Q: What does mBJ give for C₁₀H₂₂ (decane) (#2) (under 1 GPa)?
A: The effective mass of electrons is 1.04 m_0.

Task: estimate the SCAN result for CaScCu₂Ge₂ (#164).
Answer: density of electronic states g(E) within roughly 0.2 eV on either side of the Fermi level 0.402 states/eV per atom